Simulation summary

According to LAK, In3GaAl2Sb6 (space group C222) (remark: doubtful: it includes the strain energy of another functional's geometry) has a ΔHf of -0.27 eV per atom. At the HSE06 hybrid DFT level, LuIrFeB₂ (space group I-4m2, No. 119) shows a ΔHf of -0.37 eV per atom.